DFT results

At the r2SCAN level, a dilute Pt solute in Ta11PtSi24 (C2) (remark: with the Pt on Si) shows a dissolution energy of the dopant of 0.30 eV, a dopant ΔH$_{sol}$ at saturation of 1.45 eV, a solute misfit volume ΔV of 5.9 Å^3 and a vacancy–solute binding energy E$_{b}$ of -0.04 eV. According to r2SCAN+rVV10, hexagonal LaLiAs (P-6m2, no. 187) has a cell volume per atom of 22.3 Å³ per atom.